Computed values

compound & symmetry & case & method & remark & theoretical band-gap energy [eV] \\
\hline
Cs2Sr4BiSbO10 & C2/m & - & vdW-DF3-opt1 & - & 1.50 \\
Mg2PtAg2Pd & Pm & - & HISS & - & 0.00 \\
Hf2PdP2 & P63/mmc, hexagonal & (10-10) surface plane, d_slab = 13.5 Å & HSE06 & - & 0.00 \\
Tl2ReCl2Br4 & C2/m, monoclinic & (001) surface plane, d_slab = 11.8 Å & HSE06 & not the ground state & 2.44 \\